Computed values

| Compound | Space group | Case | Theory | Cleavage energy E$_{cl}$ [J/m²] |
|---|---|---|---|---|
| RhPCl$_{2}$ | P3m1, trigonal | two-dimensional crystal, 3 layers | vdW-DF2 | 0.31 |
| TaFeTe2 | P3m1 | sheet, 3 layers | r2SCAN+rVV10 | 0.37 |
| GaInTe$_{2}$ | P$\bar{3}$m1, trigonal | two-dimensional crystal, 1 layer | HSE06+D3 | 0.17 |
| Ca$_{2}$SCl$_{2}$ | R$\bar{3}$m, rhombohedral | two-dimensional crystal, 2 layers | r2SCAN+D3(BJ) | 0.20 |